Simulation summary

transition-state theory on HSE06-D3(BJ)//r2SCAN+rVV10 with a ωB97M-V cluster correction predicts that the reaction O-H* + SiHCl3 → O-SiCl3* + H2 (first ligand exchange) on a-SiO2 (4.1 OH/nm²) (computational cell spanning 1.45 nm^2) (remark: r2SCAN+rVV10 missed its lab check on barriers; one patch of a glass that a learned potential made) has a log10 k for the surface reaction of the adsorbed reactant (k in s⁻¹, 300 °C) of -0.6 and a log10 k for the surface reaction of the adsorbed reactant (k in s⁻¹, 400 °C) of 1.2.
transition-state theory on rev-vdW-DF2//r2SCAN+rVV10 gives the reaction Si-H* + MoO2Cl2 → Si-Cl* + MoHO2Cl (ligand's swap with surface hydrogen) on Si(100)-2×1 with both atoms of every dimer capped by a single H (1.18 nm² simulation cell) (remark: not checked against measurements) a log10 k (s⁻¹) for barrier crossing from the adsorbed state, 300 °C of 4.1 and a log10 k (s⁻¹) for barrier crossing from the adsorbed state, 400 °C of 5.3.
transition-state theory on ωB97M-V//r2SCAN+rVV10 with a CCSD(T) cluster correction gives the reaction Si2H6(g) + H* → Si2H5* + H2(g) (exchange with a surface group; the molecule's Si atom gives one of its own H atoms to the leaving group, and takes the surface's) at a surface Ge atom next to Si on H-covered Si(001)-2×1 (2.36 nm² cell) (remark: not checked against measurements) a log10 k (s⁻¹) for barrier crossing from the adsorbed state, 800 °C of 3.0 and a log10 k (s⁻¹) for barrier crossing from the adsorbed state, 1000 °C of 4.7.